Calculations on NbMo₃SSe₇ in No. 156 (biaxially strained by +0.8% in the (0001) plane) with r²SCAN+rVV10 yield a cell volume per atom of 21 Å³ per atom. Calculations on HfCr₄Zn₃ in No. 123 with r2SCAN (remark: not the ground state) yield a cell volume per atom of 15 Å³ per atom. Calculations on VGaO₂ in No. 166 with MACE-MPA-0 (machine-learned potential) (remark: doubtful: it relaxed to a cell whose proportions differ from the given one's by over 8%) yield a cell volume per atom of 13 Å³ per atom. With MACE-MPA-0+D3(BJ) (machine-learned potential), we obtain for C₂H₂N₂S in No. 62 a cell volume per atom of 13 Å³ per atom.